Crystal	Symmetry	Method	max. atomic spin moment m_s [Bohr magnetons]
LaNi2Sn2	P4/nmm	PBE	0.000